First-principles data

Formula, Symmetry, Theory, Result
Ge2Pt5RuSi, "Amm2, #38", DFT-r2SCAN, bulk resistivity at room temperature 43 micro-ohm cm
LuNaO6Sb2, "R3, #146", DFT-r2SCAN, ρ 6.151 g/cm^3; mean nearest-neighbour distance 2.038 angstrom; a-axis lattice constant 5.546 angstrom
LiCuO, I4/mmm, rVV10+U, calculated lowest direct bandgap 2.632 eV
BeCdGeO4, "I-4, #82", DFT-HSE06, volume 12 Å³ per atom